Computed values

Task: estimate the PBEsol result for Co3FeSc6Mg2 in I4mm, no. 107.
Answer: electronic density of states near the Fermi level (within about 0.4 eV) 0.669 states/eV per atom, spin polarization P close to the Fermi level 4.47 %, Hill shear modulus 40.22 GPa, isotropic Young's modulus in the Voigt–Reuss–Hill (VRH) scheme 103.0 GPa, highest phonon frequency at q = 0 for the cell used in the calculation 304.3 cm⁻¹ and largest atomic spin magnetic moment 0.373 Bohr magnetons

Task: estimate the PET-MAD-S 1.6 (machine-learned potential) result for BeCdSSe in P-4m2, no. 115.
Answer: minimum optical phonon frequency ω_min at the Γ point (imaginary modes negative) 49.51 cm⁻¹

Task: estimate the PBEsol result for Cu5Co in P4/mmm, no. 123 (+1.5% uniaxial strain along [001]).
Answer: minimum optical phonon frequency ω_min at the Γ point (imaginary modes negative) 88.22 cm⁻¹

Q: What does PBEsol give for Sc2MoGa3 in R-3m?
A: The mean atomic volume is 17.2 Å^3/atom.